Simulation summary

- C3H8NO2⁺ = C3H7NO2 + H⁺ in aqueous solution, ligand, in any protonation state: L-alaninate: ωB97M-V/SMD//B3LYP-D4 with no outer waters and a literature proton hydration energy (remark: this method missed its lab check; the method's mean absolute error on like measurements is 3.0 log units) pKa at 25 °C 1.1, standard Gibbs energy of reaction at 25 °C 6.3 kJ/mol
- AlN (wurtzite), Be content 16.7% and Ti content 16.7% of cation sites, cell and ions relaxed to zero stress, one Al32Be8Ti8N48 SQS cell, single ferroelectric domain: DFT-LDA (remark: not checked against measurements) elastic constant C11 348 GPa, elastic constant C12 149 GPa, elastic constant C13 133 GPa, elastic constant C33 247 GPa, elastic constant C44 108 GPa
- unmodified copper (111), ordered monolayer of the phosphonic acid C6H7O3P (R-PO(OH)2 → RPO3H* + ½ H2, R = phenyl), 5.21 × 10¹⁴ molecules/cm², 2 per cell: r2SCAN+rVV10 on rev-vdW-DF2 geometries (remark: this kind of calculation missed its lab check; such changes were mostly too negative) change in work function on coating -1.43 eV
- amorphous In-Ga-Zn oxide (In:Ga:Zn = 1:3:2), Ga atom (bonded to 4 O; 3.59 Å from the defect) at interstitial H (charge -1; as H on metal; nearest metals In at 1.8 Å, Zn at 2.0 Å, In at 2.8 Å, Ga at 2.9 Å and Zn at 3.2 Å): r²SCAN (remark: not checked against measurements; a learned potential made the glass; usually not the lowest form at this charge; without the cell's charged background, about 0.2 eV higher per unit of positive charge; with the core hole its sign may differ) initial-state Ga 1s binding-energy shift (relative to its element's mean in the defect-free film) -0.16 eV, initial-state Ga 1s binding-energy shift (relative to the same atom without the defect) 0.04 eV
- the gas-phase dissociative ionization e⁻ + GeH3(NEtMe) → GeH2(NEtMe)⁺ + H + 2 e⁻: ωB97M-V//ωB97X-D3(BJ) (remark: not checked against measurements) thermochemical threshold energy at 0 K 9.70 eV
- interstitial H in amorphous In-Ga oxide (In:Ga = 1:1), charge -1, as a hydroxyl whose O is bonded to In at 2.31 Å, In at 2.35 Å, with the next O 2.47 Å from H: r²SCAN (remark: a learned potential made the glass; this method's wavenumbers just missed their lab check) harmonic O-H stretch wavenumber 3701 cm-1, O-H bond length 0.969 Å, Bader charge of H 0.56 e
- an extra Sc atom in amorphous Al2O3, charge 0, mean over cells' lowest sites: r²SCAN (remark: a learned potential made the glass; charge or spin leaves the guest in some cells) Bader charge of Sc 2.00 e, net spin moment 1 μB
- gaseous ZrMeF, name: fluoro(methyl)zirconium: binary-encounter-Bethe (BEB) theory on Hartree-Fock orbitals with an ωB97M-V threshold (remark: not checked against measurements; Hartree-Fock's electronic state may differ from DFT's; a ground state's spin is unsure) total electron-impact ionization cross section at 50 eV 8.72 Å², total electron-impact ionization cross section at 70 eV 9.07 Å², total electron-impact ionization cross section at 100 eV 8.79 Å², total electron-impact ionization cross section at 200 eV 7.03 Å², total electron-impact ionization cross section at 500 eV 4.19 Å², total electron-impact ionization cross section at 1000 eV 2.56 Å²